First-principles data

formula; symmetry; observed; functional; density [g/cm³]; signed distance to the hull of all other phases (positive above) [meV atom⁻¹]; E_coh per atom [eV/atom]
Zr3N4; Cmcm, orthorhombic; Zr3N4 (cubic (c-Zr3N4), I-43d): density = 7.15 g/cm³; r²SCAN; 6.38; 31; 6.94